Simulation summary

With AM05+U, we obtain for a substitutional Gd impurity at the Ba site (Gd_{Ba}) in cubic ZrBaO3 (25% Gd-doped) (remark: doubtful) a net magnetic moment of the simulation cell (spin only) of 7.168 μ_B and a largest local spin magnetic moment μ_spin of 6.877 μ_B.
With DFT-PBEsol, we obtain for a substitutional Mn impurity at the Ta site (Mn_{Ta}) in M'-TaYO4 (1/4 substitution) a net magnetic moment of the simulation cell (spin only) of 2 μ_B and a largest local spin magnetic moment μ_spin of 1.612 μ_B.
Calculations on V substituting for Mo (site 1 of 2) in Gd2Mo3O12 (P-421m) (1 in 6) with DFT-r2SCAN yield a net magnetic moment of the simulation cell (spin only) of 29 μ_B and a largest local spin magnetic moment μ_spin of 6.749 μ_B.
With DFT (LDA), we obtain for a neutral vacancy on the Cl sublattice (V_{Cl}) (site 1 of 2) in BiAg2LiCl6 (R3) (periodic cell with 30 atoms) a net magnetic moment of the simulation cell (spin only) of 0.997 μ_B and a largest local spin magnetic moment μ_spin of 0.488 μ_B.
Calculations on a substitutional Sn impurity at the Ga site (Sn_{Ga}) (site 1 of 2) in Ga2In5P7 (R3m) (1/6 substitution) with DFT-r2SCAN (remark: doubtful) yield a net magnetic moment of the simulation cell (spin only) of 0.375 μ_B and a largest local spin magnetic moment μ_spin of 0.060 μ_B.
With DFT-HSE06, we obtain for a neutral vacancy on the Li sublattice (V_{Li}) in CrLiS2 (C2/m) (periodic cell with 32 atoms) (remark: doubtful) a net magnetic moment of the simulation cell (spin only) of 0.000 μ_B and a largest local spin magnetic moment μ_spin of 2.918 μ_B.
With r²SCAN+rVV10, we obtain for a substitutional Fe impurity at the B site (Fe_{B}) in wurtzite BN (1/36 substitution) a net magnetic moment of the simulation cell (spin only) of 5 μ_B and a largest local spin magnetic moment μ_spin of 3.472 μ_B.
Calculations on Sn substituting for Al in UAl3 (Pm-3m) (1 in 24) with DFT-PBEsol (remark: not the ground state; doubtful) yield a net magnetic moment of the simulation cell (spin only) of 17.84 μ_B.
Calculations on a neutral Zn vacancy in Rb2CdZn2S4 (C2/m) (36-atom cell) with DFT-PBEsol (remark: doubtful) yield a net magnetic moment of the simulation cell (spin only) of 0.474 μ_B and a largest local spin magnetic moment μ_spin of 0.126 μ_B.
Calculations on a neutral vacancy on the O sublattice (V_{O}) (site 4 of 10) in CuLi6B4O10 (P1) (periodic cell with 42 atoms) with PBEsol+U yield a net magnetic moment of the simulation cell (spin only) of 0.000 μ_B and a largest local spin magnetic moment μ_spin of 0.000 μ_B.
Calculations on a neutral vacancy on the In sublattice (V_{In}) (site 1 of 2) in In2YCsCl6 (R3) (periodic cell with 30 atoms) with BLYP (remark: doubtful: the moment doesn't fit the electron count, so bands are partly filled on this k-mesh) yield a net magnetic moment of the simulation cell (spin only) of 0.825 μ_B and a largest local spin magnetic moment μ_spin of 0.352 μ_B.
Calculations on a substitutional Ti impurity at the Co site (Ti_{Co}) in B20 CoSi (P213) (1/16 substitution) with OFR2 (remark: doubtful: the moment doesn't fit the electron count, so bands are partly filled on this k-mesh) yield a net magnetic moment of the simulation cell (spin only) of 2.408 μ_B and a largest local spin magnetic moment μ_spin of 0.588 μ_B.
With r²SCAN+D3(BJ), we obtain for a neutral vacancy on the Ga sublattice (V_{Ga}) (site 3 of 4) in Ga4InN5 (Cm) (periodic cell with 30 atoms) a net magnetic moment of the simulation cell (spin only) of 3 μ_B and a largest local spin magnetic moment μ_spin of 0.618 μ_B.
With DFT-PBEsol, we obtain for a substitutional Al impurity at the Cd site (Al_{Cd}) in Cr2CdS4 (I41/amd) (1/4 substitution) (remark: doubtful: the moment doesn't fit the electron count, so bands are partly filled on this k-mesh) a net magnetic moment of the simulation cell (spin only) of 23.52 μ_B and a largest local spin magnetic moment μ_spin of 2.841 μ_B.
With DFT-r2SCAN, we obtain for Ti substituting for Y in YScO4 (Cm) (25% Ti) a net magnetic moment of the simulation cell (spin only) of 1 μ_B and a largest local spin magnetic moment μ_spin of 0.232 μ_B.
Calculations on neutral Cu on the In site (Cu_{In}) in AlInCu2O4 (Pmma) (periodic cell with 32 atoms) with DFT-r2SCAN yield a net magnetic moment of the simulation cell (spin only) of 2 μ_B and a largest local spin magnetic moment μ_spin of 0.771 μ_B.
Calculations on a substitutional F impurity at the O site (F_{O}) (site 7 of 8) in W2CuLaO8 (P-1) (1/16 substitution) with r²SCAN+rVV10 yield a net magnetic moment of the simulation cell (spin only) of 1 μ_B and a largest local spin magnetic moment μ_spin of 0.396 μ_B.
With DFT-PBEsol, we obtain for neutral Sb on the Ga site (Sb_{Ga}) (site 3 of 7) in AlGa7As7Sb (R3m) (periodic cell with 48 atoms) (remark: doubtful) a net magnetic moment of the simulation cell (spin only) of 0.247 μ_B and a largest local spin magnetic moment μ_spin of 0.029 μ_B.
Calculations on a neutral vacancy on the Co sublattice (V_{Co}) in Co2BaP2O8 (R-3) (periodic cell with 52 atoms) with r²SCAN+rVV10 yield a net magnetic moment of the simulation cell (spin only) of 23 μ_B and a largest local spin magnetic moment μ_spin of 2.816 μ_B.
With r²SCAN+D3(BJ)-ATM, we obtain for a substitutional Sb impurity at the Se site (Sb_{Se}) in Cd2MgS2Se (Imm2) (1/5 substitution) a net magnetic moment of the simulation cell (spin only) of 1 μ_B and a largest local spin magnetic moment μ_spin of 0.313 μ_B.
Calculations on a substitutional Rh impurity at the Se site (Rh_{Se}) (site 1 of 2) in ε-InSe (1/16 substitution) with rVV10 (remark: doubtful) yield a net magnetic moment of the simulation cell (spin only) of 0.310 μ_B and a largest local spin magnetic moment μ_spin of 0.028 μ_B.
With DFT-PBEsol, we obtain for a substitutional Se impurity at the Cl site (Se_{Cl}) (6-fold site) in LiCsCl2 (P4/nmm) (1/16 substitution) a net magnetic moment of the simulation cell (spin only) of 1 μ_B and a largest local spin magnetic moment μ_spin of 0.564 μ_B.
With DFT-PBEsol, we obtain for a substitutional In impurity at the Ti site (In_{Ti}) (site 3 of 3) in layered Ti3Li2O7 (1/12 substitution) a net magnetic moment of the simulation cell (spin only) of 1 μ_B and a largest local spin magnetic moment μ_spin of 0.434 μ_B.
Calculations on a neutral vacancy on the N sublattice (V_{N}) (site 2 of 8) in Al6GaScN8 (Pm) (periodic cell with 32 atoms) with DFT-r2SCAN yield a net magnetic moment of the simulation cell (spin only) of 1 μ_B and a largest local spin magnetic moment μ_spin of 0.125 μ_B.
With AM05, we obtain for neutral As on the Al site (As_{Al}) (site 1 of 3) in Al3Ga4AsSb6 (P1) (periodic cell with 42 atoms) a net magnetic moment of the simulation cell (spin only) of 0.000 μ_B and a largest local spin magnetic moment μ_spin of 0.000 μ_B.
Calculations on a neutral H interstitial in CrI3 (P-31m) (24-atom cell) with DFT (LDA) yield a net magnetic moment of the simulation cell (spin only) of 19 μ_B and a largest local spin magnetic moment μ_spin of 2.962 μ_B.
Calculations on a substitutional Sn impurity at the As site (Sn_{As}) in Zn3AsCl3 (Pm) (1/4 substitution) with DFT (LDA) (remark: doubtful) yield a net magnetic moment of the simulation cell (spin only) of 0.321 μ_B and a largest local spin magnetic moment μ_spin of 0.114 μ_B.
Calculations on a substitutional In impurity at the Al site (In_{Al}) (next to 6 Al, 4 Co and 4 Cu) in Al5Cu2Ni2Co (P4mm) (1/20 substitution) with DFT-PBEsol (remark: doubtful) yield a net magnetic moment of the simulation cell (spin only) of 1.74 μ_B.
Calculations on a substitutional Si impurity at the As site (Si_{As}) (6-fold site) in a sheet of As2Se3 (6.25% Si-doped) with DFT-HSE06 (remark: doubtful) yield a net magnetic moment of the simulation cell (spin only) of 1 μ_B.
Calculations on a substitutional Ga impurity at the Ge site (Ga_{Ge}) in GeS2 (I-42d) (1/16 substitution) with DFT-PBEsol yield a net magnetic moment of the simulation cell (spin only) of 0.915 μ_B and a largest local spin magnetic moment μ_spin of 0.056 μ_B.
Calculations on Ti substituting for V in Mg2VNi9 (P4/mmm) (1 in 4) with r²SCAN+rVV10 yield a net magnetic moment of the simulation cell (spin only) of 9.872 μ_B and a largest local spin magnetic moment μ_spin of 0.565 μ_B.
With HSE12s, we obtain for a substitutional Ni impurity at the Cr site (Ni_{Cr}) in Cr2PdTe4 (I41/amd) (1/8 substitution) a net magnetic moment of the simulation cell (spin only) of 20.55 μ_B and a largest local spin magnetic moment μ_spin of 3.465 μ_B.